Simulation summary

crystal; symmetry; case; theory; result
Zr2TiMo3N6; P312; -; DFT (r2SCAN); "a 5.079 angstrom; lattice constant c 5.726 angstrom"
Mo₇Cr; R3̄m; copper-on-chromium substitution, 1 in 4; DFT-PBEsol; average DOS within approximately ±0.4 eV of the Fermi level 0.695 states/eV per atom
cubic ZrPt₃; -; (111)-oriented surface, 9.2 Å film; hybrid DFT (HSE06); work function φ 5.2 eV
W₅Mo; C2/m; -; DFT (r2SCAN); minimum interatomic distance 2.743 angstrom
Sr3SSe2; P-3m1; -; r2SCAN+D3(BJ)-ATM; formation energy per atom -2.5 eV per atom
Mg₃Y₃IrPt₂; P31m; neutral iridium interstitial, 27-atom cell; HSE12s; average DOS within approximately ±0.4 eV of the Fermi level 0.504 states/eV per atom
La3Sb; Pm-3m; Ge substituting for Sb, 1 in 8; hybrid DFT (HSE06); average DOS within approximately ±0.4 eV of the Fermi level 0.961 states/eV per atom
Sr₂Ir₂CuSi₃; Amm2; (010)-oriented surface, 4.2 Å film; hybrid DFT (HSE06); average DOS within approximately ±0.2 eV of the Fermi level 0.274 states/eV per atom